Ca2CuO3 in Immm was studied in MS0, where its mean density of states in a window of roughly ±0.4 eV centred on E_F equals 0.122 states/eV per atom.
V2OH2F2 in C2/c was studied in HSE, where its computed electronic band gap equals 2.73 eV.